| Crystal | Symmetry | Case | Theory | Result |
|---|---|---|---|---|
| MnCoGe2 | C2/m | (100) surface, 5.5 Å film | PBEsol | mean distance to the nearest neighbour 2.408 Å; distance between the film's outermost nuclei 4.493 Å; shortest distance between two atoms 2.390 Å |
| Pt2Ni | - | (0001) film, about 13 Å thick ({111} on the underlying cubic axes), with Pd for the outermost Pt | PBEsol | mean distance to the nearest neighbour 2.566 Å; height between the outermost atoms 10.52 Å; distance from a replaced site to the nearest atom of the rest of the film 2.565 Å |